At the PBEsol level, antiperovskite Co₃SnC (non-spin-polarized) shows a N(E) within ~0.2 eV of E_F of 1.185 states/eV per atom and an energy difference ΔE relative to the calculation started from ferromagnetic (FM) order of 11.86 meV per Co atom.

According to PBE, hexagonal ReB₂ (pressurized to 4 GPa) has a N(E) within ~0.2 eV of E_F of 0.212 states/eV per atom.

At the LDA level, Co₂NiSi₆ in Immm, #71 shows a N(E) within ~0.2 eV of E_F of 0.209 states/eV per atom.

According to r2SCAN, half-Heusler MgPtSb in F-43m, #216 has a N(E) within ~0.2 eV of E_F of 0.391 states/eV per atom and an average v_F of 8.493 10⁵ m/s.

At the PBEsol level, CuZr in Cm, #8 (-2.4% (100) biaxial strain) shows a N(E) within ~0.2 eV of E_F of 0.962 states/eV per atom, a strain energy per atom of 6.400 meV per atom and an average of the two in-plane principal stresses (tension taken as positive) of -2.694 GPa.

At the WC level, W₂MoN₃ in P-6m2, #187 shows a N(E) within ~0.2 eV of E_F of 0.529 states/eV per atom.

At the rev-vdW-DF2 level, CdSiTe2 in P-6m2 (remark: doubtful) shows a N(E) within ~0.2 eV of E_F of 0.215 states/eV per atom.

At the PBE level, Zr₂TiN₃ in I4/mmm, #139 shows a N(E) within ~0.2 eV of E_F of 0.382 states/eV per atom.

According to TPSS, SrAg₂ZrSn₂ in R3m, #160 (+1.6% (0001) biaxial strain) has a N(E) within ~0.2 eV of E_F of 0.212 states/eV per atom.

At the WC level, TaB in Fm-3m shows a N(E) within ~0.2 eV of E_F of 0.183 states/eV per atom and an average v_F of 6.372 10⁵ m/s.

At the PBE+SOC level, ScAuGe in P6₃mc, #186 (pressurized to 5 GPa) (remark: doubtful) shows a N(E) within ~0.2 eV of E_F of 0.179 states/eV per atom.

At the PBE level, NbW in Cmmm (-0.75% uniaxial strain along [010]) shows a N(E) within ~0.2 eV of E_F of 0.655 states/eV per atom, an average v_F of 7.184 10⁵ m/s, a strain energy per atom of 0.483 meV per atom and a σ_uniaxial (tensile > 0) of -1.290 GPa.